Formula  Theory  Interface energy per unit area [J m-2]
Si (111)/Mo3Si interface, with interfacial In  r²SCAN  1.40